Computed values

MACE-MPA-0 (machine-learned potential) predicts that CaAuGa₆ [P4/mmm] ((001) biaxial strain, ε∥ = +3%, ε⊥ = 0) has a strain energy Es of 11.53 meV per atom and an average of the two in-plane principal stresses (tension taken as positive) of 2.826 GPa.
PET-MAD-S 1.6 (machine-learned potential) gives Nb6CuAsP [P-6] (+1.2% biaxial strain in the (0001) plane) a strain energy Es of 4.752 meV per atom and an average of the two in-plane principal stresses (tension taken as positive) of 3.673 GPa.
MS-B86bl predicts that Ta₂Co₂Al [P4/mbm] (-1.5% biaxial strain parallel to (001)) (remark: doubtful) has a strain energy Es of 4.821 meV per atom.
PBEsol predicts that La₇YO₁₂ [Pm] (-1.6% biaxial strain parallel to (001)) has a strain energy Es of 5.635 meV per atom and an average of the two in-plane principal stresses (tension taken as positive) of -3.681 GPa.